Ag2HgSnSTe3 in Cm, No. 8, at p = 6 GPa / r²SCAN (remark: without LO-TO splitting) / ω_max(Γ) 345 cm⁻¹
Cu2PbGeCl6 in R-3, No. 148 / HSE (remark: doubtful: the cell's symmetry or starting geometry may have kept it from a lower structure; without LO-TO splitting) / ω_max(Γ) 243 cm⁻¹